## La3PSe3 (Pm-3m)
evGW0 results
calculated band gap: 1.39 eV

## barium lead sulfide (Ba3PbS4) (I4/mmm)
r2SCAN results
calculated band gap: 2.27 eV

## F4O4Zr3 (P-6)
HSE06 results
calculated band gap: 5.30 eV

## NaCu3TiSe4 (P-43m)
HSE06 results
calculated band gap: 2.40 eV